According to DFT-PBEsol, La₃Li₃Bi₃Sb (Cc) has an energy of mixing from La3Li3Bi4 and La3Li3Sb4 in the I-43d structure of 1.611 meV/atom.